We ran r²SCAN on CoZn (P-6m2) and found that its magnetic energy difference ΔE = E_other − EFM (lowest-energy other order) is 13 meV per magnetic atom.